| Crystal | Functional | Na a-axis RMS displacement at 298 K [angstrom] | Root mean square displacement (RMSD) of Na along the crystallographic b axis at 298 K [angstrom] | 298 K rms displacement ⟨u_c²⟩^(1/2) of sodium atoms [angstrom] | Al a-axis RMS displacement at 298 K [angstrom] | Root mean square displacement (RMSD) of Al along the crystallographic b axis at 298 K [angstrom] | 298 K rms displacement ⟨u_c²⟩^(1/2) of aluminum atoms [angstrom] |
|---|---|---|---|---|---|---|---|
| α-AlNa$_3$F$_6$ | r2SCAN | 0.119 | 0.111 | 0.130 | 0.084 | 0.080 | 0.085 |